First-principles data

GaIn$_2$Mg$_7$ (space group No. 156)
functional: r2SCAN meta-GGA
average QTAIM charge of Mg: 1.40 e
average QTAIM charge of In: -3.21 e
average QTAIM charge of Ga: -3.42 e

Bi$_4$MgO$_{28}$P$_8$ (space group No. 1)
functional: r2SCAN meta-GGA
average QTAIM charge of Bi: 2.32 e
average QTAIM charge of Mg: 1.78 e
average QTAIM charge of P: 3.88 e
average QTAIM charge of O: -1.50 e

AsMg$_2$P$_3$Si$_2$ (space group No. 5)
functional: r2SCAN meta-GGA
average QTAIM charge of Mg: 1.62 e
average QTAIM charge of Si: 1.97 e
average QTAIM charge of As: -1.56 e
average QTAIM charge of P: -1.87 e

YbNi3Ga2 (space group P6/mmm)
functional: r2SCAN meta-GGA
average QTAIM charge of Yb: 1.41 e
average QTAIM charge of Ni: -0.49 e
average QTAIM charge of Ga: 0.04 e

BaIrPd2In4 (space group R-3m)
functional: r2SCAN meta-GGA
average QTAIM charge of Ba: 1.23 e
average QTAIM charge of Ir: -1.06 e
average QTAIM charge of Pd: -0.71 e
average QTAIM charge of In: 0.32 e

FeLaRu (space group No. 74)
functional: r2SCAN meta-GGA
average QTAIM charge of La: 1.15 e
average QTAIM charge of Fe: -0.10 e
average QTAIM charge of Ru: -1.04 e

Cu$_4$Sc$_2$Zn$_5$ (space group No. 69)
functional: r2SCAN meta-GGA
average QTAIM charge of Sc: 1.60 e
average QTAIM charge of Cu: -0.56 e
average QTAIM charge of Zn: -0.19 e

CrMn$_4$Se$_8$ (space group No. 166)
functional: r2SCAN meta-GGA
average QTAIM charge of Mn: 1.19 e
average QTAIM charge of Cr: 1.24 e
average QTAIM charge of Se: -0.75 e

Cd$_3$MgS$_4$ (space group No. 215)
functional: r2SCAN+rVV10
average QTAIM charge of Mg: 1.67 e
average QTAIM charge of Cd: 0.93 e
average QTAIM charge of S: -1.12 e

Ga$_2$In$_2$Sn (space group No. 12)
functional: r2SCAN meta-GGA
average QTAIM charge of In: 0.14 e
average QTAIM charge of Ga: -0.07 e
average QTAIM charge of Sn: -0.12 e

quadruple perovskite Cu$_3$DyMn$_4$O$_{12}$
functional: r2SCAN+U
average QTAIM charge of Dy: 2.22 e
average QTAIM charge of Cu: 1.22 e
average QTAIM charge of Mn: 1.98 e
average QTAIM charge of O: -1.15 e

AlNb$_3$O$_{24}$P$_6$ (space group No. 146)
functional: r2SCAN meta-GGA
average QTAIM charge of Al: 2.64 e
average QTAIM charge of Nb: 3.04 e
average QTAIM charge of P: 3.92 e
average QTAIM charge of O: -1.47 e

tetrathallium mercury hexaiodide (space group No. 128)
functional: r2SCAN+rVV10
average QTAIM charge of Tl: 0.61 e
average QTAIM charge of Hg: 0.46 e
average QTAIM charge of I: -0.48 e

Pb$_5$S$_6$Sn (space group No. 12)
functional: r2SCAN+rVV10
average QTAIM charge of Pb: 1.05 e
average QTAIM charge of Sn: 1.08 e
average QTAIM charge of S: -1.05 e

C$_6$H$_6$AgClN$_4$O$_4$ (space group No. 2)
functional: r2SCAN+rVV10
average QTAIM charge of Ag: 0.63 e
average QTAIM charge of C: 0.33 e
average QTAIM charge of O: -1.05 e
average QTAIM charge of N: -0.81 e
average QTAIM charge of H: 0.26 e
average QTAIM charge of Cl: 3.28 e

Ag$_3$Ba$_2$GaGe$_4$ (space group No. 115)
functional: r2SCAN meta-GGA
average QTAIM charge of Ba: 1.27 e
average QTAIM charge of Ag: -0.37 e
average QTAIM charge of Ga: 0.09 e
average QTAIM charge of Ge: -0.38 e